r²SCAN predicts that C substituting for Si at the Σ3 (111)[1-10] symmetric tilt grain boundary in diamond-cubic Si (substituting on the most compressed Si site, charge 0, one solute atom per 1.16 nm²) (remark: not checked against measurements) has a segregation energy from substitutional solution in bulk silicon (negative when the solute is bound) of 0.16 eV.